Simulation summary

When the reaction Si2H6 → SiH2(SiH3)* + H* on amorphous HfO2 with 6.7 OH per nm² (1.19 nm² cell) is calculated with ωB97M-V//r2SCAN+rVV10 (remark: r2SCAN+rVV10 missed its lab check on barriers; a lower path may exist; one patch of a glass that a learned potential made; other bonds change too; the saddle may be that of another motion), the activation barrier (from the adsorbed state) is 1.14 eV and the transition-state energy (relative to the separated reactants) is 0.47 eV. When the reaction C8H18O3P* + H2O → OctPO3H2 + OH* at a full inhibitor layer of octylphosphonic acid (bound by OctPO3H2 → PC8H18O3* + ½ H2; 5.4 per nm²) on clean Cu(111) (surface cell area 1.48 nm²) is calculated with r2SCAN+rVV10 (remark: an unconfirmed saddle; other bonds change too), the Bader charge of the reacting H atom at the transition state is 0.65 e.